[PBE0-1/3] cubic Ba2AlVO6 (Fm-3m): computed smallest direct gap = 4.176 eV